crystal & case & functional & remark & reactive adsorption energy from the gas (negative if exothermic) [eV] \\
\hline
HCOOH adsorbed on hydroxylated β-Ga2O3(010), with 5.8 terminal OH and 5.8 bridging OH per nm² & coverage 0.73 per nm², reacted: split into CHO2 (on Ga) and H (on O), 1 O-H bond opened & ωB97M-V//r²SCAN+rVV10 & not checked against measurements; other products may be lower & -1.32 \\
SiH2(NEt2)2 adsorbed on bare rutile SnO2(110) & coverage 0.58 per nm², reacted: its Si on 1 O, rearranged, and in the adsorbate 1 Si-H bond opened and 1 N-H bond formed & RPBE-D3//r²SCAN+rVV10 & not checked against measurements; electrons probably enter the slab's conduction band, so it's sensitive to the cell and method; depends on the slab's thickness; other products may be lower & -4.22 \\
HfCp(NMe2)3 adsorbed on bare GaN(10-10) & coverage 0.55 per nm², reacted: split into HfC9H17N2 (on Ga and N) and C2H6N (on Ga), 4 Hf-C and 1 Hf-N bonds opened & r²SCAN+rVV10 & not checked against measurements; other products may be lower & -3.88 \\
hexafluoroacetylacetone (enol) adsorbed on bare TiN(111), ending in Ti & coverage 1.08 per nm², reacted: split into C5HOF6 (on Ti) and OH (on Ti), 1 C-O bond opened & r²SCAN+rVV10 & this method missed its lab check; the slab's magnetism is unchecked; the slab's magnetism is probably much exaggerated; other products may be lower & -8.85 \\
EtSH adsorbed on bare anatase TiO2(001) & coverage 0.78 per nm², reacted: split into C2H5S (on Ti) and H (on O), 1 S-H bond opened & r²SCAN+rVV10 & not checked against measurements; the real surface's reconstruction is left out; the surface is metastable, as it has a lower form; other products may be lower & -1.83 \\
SiH$_{2}$Cl$_{2}$/m-ZrO$_{2}$($\bar{1}$11), hydroxylated (terminal OH: 2.3 nm⁻², bridging OH: 2.3 nm⁻², H$_{2}$O: 2.3 nm⁻²) & coverage 0.75 per nm², reacted: split into SiH2 (on O) and 2 × Cl (on Zr), 2 Si-Cl bonds opened & HSE06-D3//r²SCAN+rVV10 & not checked against measurements; other products may be lower & -2.19 \\
SiH$_{2}$Cl$_{2}$ on fluorinated bixbyite In$_{2}$O$_{3}$(111) (10.1 F/nm²) & coverage 0.56 per nm², reacted: split into SiH2FCl (with F from the surface, unbound) and Cl (on In), 1 Si-Cl bond opened & RPBE-D3//r²SCAN+rVV10 & not checked against measurements; one of several forms of this termination; other products may be lower & -1.09 \\
ZnEt2 adsorbed on bare tetragonal SrTiO3(001), TiO2-ended & coverage 0.83 per nm², reacted: split into ZnC2H5 (on O) and C2H5 (on Ti), 1 Zn-C bond opened & rev-vdW-DF2//r²SCAN+rVV10 & not checked against measurements; the real surface's reconstruction is left out; other products may be lower & -1.23 \\